Simulation summary

[RPBE] Fe2/Co(0001), energetically preferred flat adsorption geometry: shortest Fe-Fe distance within the cluster = 2.68 Å, shortest distance to a surface Co atom = 2.32 Å, net Bader charge on the cluster = 0.40 e, net Hirshfeld spin moment on the cluster = 6.4 μB, adhesion energy against the free cluster frozen in this shape (positive if bound) = 5.56 eV
[r²SCAN+rVV10] Fe_5/ZnO(101̄0) (wurtzite, bare surface), lowest in energy among the heaped or upright isomers: shortest Fe-Fe distance within the cluster = 2.27 Å, shortest distance to a surface O atom = 1.98 Å, net Bader charge on the cluster = 1.33 e, net Hirshfeld spin moment on the cluster = 15.2 μB, adhesion energy against the free cluster frozen in this shape (positive if bound) = 6.07 eV
[r²SCAN+rVV10] Fe5 cluster adsorbed on clean TaC(100), lowest in energy among the heaped or upright isomers (remark: its magnetic state differs between methods): shortest Fe-Fe distance within the cluster = 2.41 Å, shortest distance to a surface C atom = 1.94 Å, net Bader charge on the cluster = 0.57 e, net Hirshfeld spin moment on the cluster = 15.4 μB, adhesion energy against the free cluster frozen in this shape (positive if bound) = 9.37 eV